{"compound": "tetragonal CoPt2Zn", "space_group": "P4/mmm, tetragonal", "method": "r2SCAN", "remark": "metallic, and in good metals electrons carry most of the heat", "K/μ": 2.44, "longitudinal speed of sound [km s⁻¹]": 4.59, "shear-wave speed cs [km s⁻¹]": 2.36, "mean sound velocity vm [km s⁻¹]": 2.65, "θ_Debye [K]": 329, "minimum lattice thermal conductivity [W/mK]": 0.90}
{"compound": "orthorhombic ZnBeS2", "space_group": "Pmc21, orthorhombic", "method": "r2SCAN shifted to the HSE06 gap", "refractive index extrapolated to infinite wavelength": 2.26, "high-frequency dielectric constant ε∞": 5.11, "RI at 589 nm": 2.33, "long-wavelength birefringence": 0.035, "birefringence at 589 nm": 0.039, "Vd": 27}
{"compound": "orthorhombic YRuGa", "space_group": "Pnma, orthorhombic", "method": "r2SCAN", "N_4d(EF) of Y in states/(eV·Y atom)": 0.66, "N_4d(EF) of Ru in states/(eV·Ru atom)": 0.81, "N_4s(EF) of Ga in states/(eV·Ga atom)": 0.047, "N_4p(EF) of Ga in states/(eV·Ga atom)": 0.46}
{"compound": "Nb3Pt2N", "space_group": "P4132", "method": "r2SCAN", "N_4d(EF) of Nb in states/(eV·Nb atom)": 0.91, "N_5d(EF) of Pt in states/(eV·Pt atom)": 0.47, "N_2p(EF) of N in states/(eV·N atom)": 0.099}
{"compound": "hexagonal CaGdPd4In2", "space_group": "P-6m2, hexagonal", "method": "r2SCAN", "distance between the nearest palladium and indium atoms [angstrom]": 2.74, "distance between the nearest gadolinium and palladium atoms [angstrom]": 2.94, "distance between the nearest calcium and palladium atoms [angstrom]": 3.03}
{"compound": "RbY2AgSe4", "space_group": "Cmcm", "method": "r2SCAN+rVV10", "distance between the nearest silver and selenium atoms [angstrom]": 2.58, "distance between the nearest yttrium and selenium atoms [angstrom]": 2.86, "distance between the nearest rubidium and selenium atoms [angstrom]": 3.25}
{"compound": "monoclinic LaY3Cr4O12", "space_group": "Pm, monoclinic", "method": "HSE06", "calculated direct band gap [eV]": 4.44}
{"compound": "monoclinic Pd4Cu3Sb2", "space_group": "C2/m, monoclinic", "method": "r2SCAN", "plasma frequency ωp [eV]": 5.30, "rms electron group velocity at EF [×10⁵ m/s]": 6.50, "electrical resistivity times electron MFP [×10⁻¹⁶ Ω m²]": 12.1, "ωp,min [eV]": 4.56, "maximum Drude plasma frequency [eV]": 6.27, "product of resistivity and electron mean free path along the most favourable axis [×10⁻¹⁶ Ω m²]": 8.89}
{"compound": "trigonal HfNb3V8", "space_group": "P3m1, trigonal", "method": "r2SCAN", "plasma frequency ωp [eV]": 2.52, "rms electron group velocity at EF [×10⁵ m/s]": 1.70, "electrical resistivity times electron MFP [×10⁻¹⁶ Ω m²]": 14.4, "ωp,min [eV]": 2.45, "maximum Drude plasma frequency [eV]": 2.56, "product of resistivity and electron mean free path along the most favourable axis [×10⁻¹⁶ Ω m²]": 13.6}
{"compound": "orthorhombic Rb3AgF4", "space_group": "Pmn21, orthorhombic", "method": "r2SCAN", "formation energy relative to the convex hull [meV per atom]": 38, "cohesive energy [eV atom⁻¹]": 3.49, "calculated density [g/cm³]": 4.44}
{"compound": "cubic Cu3MgCr4O12", "space_group": "Im-3, cubic", "method": "r2SCAN+U", "largest sphere-integrated spin magnetisation [μB]": 2.06, "energy of the lowest competing magnetic order relative to the lowest altermagnetic order [meV per magnetic atom]": -11}
{"compound": "VTc2O9", "space_group": "Cmc21", "method": "r2SCAN+rVV10", "distance between the nearest vanadium and oxygen atoms [angstrom]": 1.56, "distance between the nearest technetium and oxygen atoms [angstrom]": 1.68}
{"compound": "trigonal Hf2Rh3Al", "space_group": "P-3m1, trigonal", "method": "r2SCAN", "Re(ε) at 633 nm": 2.0, "imaginary part of the dielectric constant at a wavelength of 633 nm": 14}
{"compound": "RbBiSeS", "space_group": "R3m", "method": "r2SCAN+rVV10", "CBM effective mass [mₑ]": 0.25}
{"compound": "rhombohedral Na6PdAu2", "space_group": "R-3m, rhombohedral", "method": "r2SCAN", "Fermi-level DOS including spin-orbit effects [per eV per atom]": 0.31}
{"compound": "Sc6CrSb2", "space_group": "P-62m", "method": "r2SCAN", "remark": "metallic, and in good metals electrons carry most of the heat", "K/μ": 1.47, "longitudinal speed of sound [km s⁻¹]": 5.39, "shear-wave speed cs [km s⁻¹]": 3.22, "mean sound velocity vm [km s⁻¹]": 3.56, "θ_Debye [K]": 373, "minimum lattice thermal conductivity [W/mK]": 0.81}
{"compound": "orthorhombic Bi2TiO5", "space_group": "Cmcm, orthorhombic", "method": "r2SCAN", "energy separation between the two highest valence bands [eV]": 0.34}
{"compound": "rhombohedral Zn3Al2Se6", "space_group": "R3, rhombohedral", "method": "r2SCAN", "DOS effective mass md* of the conduction band [mₑ]": 0.18, "effective density of states for electrons at T = 300 K [cm⁻³]": 1.9e+18, "spacing of the two lowest CBs [eV]": 0.78, "effective hole mass [mₑ]": 1.1, "density of states effective mass of holes [mₑ]": 3.0, "effective valence band density of states (300 K) [cm⁻³]": 1.3e+20}
{"compound": "monoclinic YMg11Au", "space_group": "C2/m, monoclinic", "method": "r2SCAN", "average partial charge on yttrium by Bader partitioning [e]": 1.35, "average partial charge on magnesium by Bader partitioning [e]": 0.80, "average partial charge on gold by Bader partitioning [e]": -5.83}
{"compound": "monoclinic CaLaO2I", "space_group": "P21/m, monoclinic", "method": "r2SCAN + SOC", "VB spin splitting [meV]": 0.00, "k-linear spin-splitting coefficient of the valence band [eV Å]": 0.00, "conduction-band spin splitting [meV]": 0.00, "CB spin-splitting coefficient α [eV Å]": 0.00}
{"compound": "Sc4ZrCo", "space_group": "P4/mmm", "method": "r2SCAN", "number of electrons in occupied 3d states per Sc atom": 1.8, "centre of gravity of the occupied Sc 3d states with respect to the Fermi energy [eV]": -1.22, "number of electrons in occupied 4d states per Zr atom": 3.3, "centre of gravity of the occupied Zr 4d states with respect to the Fermi energy [eV]": -1.11, "number of electrons in occupied 3d states per Co atom": 7.9, "centre of gravity of the occupied Co 3d states with respect to the Fermi energy [eV]": -2.10}
{"compound": "orthorhombic HfCu6Ga6", "space_group": "Immm, orthorhombic", "method": "r2SCAN", "average partial charge on hafnium by Bader partitioning [e]": 1.49, "average partial charge on copper by Bader partitioning [e]": -0.23, "average partial charge on gallium by Bader partitioning [e]": -0.02}
{"compound": "tetragonal Sc2Rh5SiB2", "space_group": "P4/mbm, tetragonal", "method": "r2SCAN", "calculated VBM–CBM gap [eV]": 0.00}
{"compound": "tetragonal Sc5Rh4Pt", "space_group": "P4/mmm, tetragonal", "method": "r2SCAN", "formation energy from the elements [eV atom⁻¹]": -1.11}
{"compound": "tetragonal Co8NiSi4B2", "space_group": "I-42m, tetragonal", "method": "r2SCAN", "logarithmic volume derivative of the magnetic moment": 1.39, "bulk modulus of elasticity [GPa]": 230}
{"compound": "tetragonal tin monoarsenide", "space_group": "I4mm, tetragonal", "method": "r2SCAN+rVV10", "Re(ε) at 633 nm": 11, "imaginary part of the dielectric constant at a wavelength of 633 nm": 29}
{"compound": "La4RhPtBr2", "space_group": "P2/m", "method": "r2SCAN+rVV10", "average Bader volume per La atom [Å^3]": 24.7, "average Bader volume per Rh atom [Å^3]": 31.9, "average Bader volume per Pt atom [Å^3]": 34.8, "average Bader volume per Br atom [Å^3]": 36.6}
{"compound": "MgSiB", "space_group": "R3m", "method": "r2SCAN", "formation energy from the elements [eV atom⁻¹]": -0.05}
{"compound": "tetragonal NbPt6Ga", "space_group": "P4/mmm, tetragonal", "method": "r2SCAN", "C11 [GPa]": 344, "C12 [GPa]": 206, "C13 [GPa]": 201, "C33 [GPa]": 336, "C44 [GPa]": 102, "C66 [GPa]": 115}
{"compound": "tetragonal Au2Zn2In", "space_group": "P4/mbm, tetragonal", "method": "r2SCAN", "plasma frequency ωp [eV]": 7.14, "rms electron group velocity at EF [×10⁵ m/s]": 11.5, "electrical resistivity times electron MFP [×10⁻¹⁶ Ω m²]": 11.5, "ωp,min [eV]": 7.08, "maximum Drude plasma frequency [eV]": 7.17, "product of resistivity and electron mean free path along the most favourable axis [×10⁻¹⁶ Ω m²]": 11.2}
{"compound": "rhombohedral CdZnSeS", "space_group": "R3m, rhombohedral", "method": "r2SCAN", "hole effective mass in the ab plane [mₑ]": 0.53, "hole effective mass along the c axis [mₑ]": 3.0}
{"compound": "cubic Sr2InRhO6", "space_group": "Fm-3m, cubic", "method": "r2SCAN", "number of electrons in occupied 2p states per O atom": 5.0, "centre of gravity of the occupied O 2p states with respect to the Fermi energy [eV]": -2.89}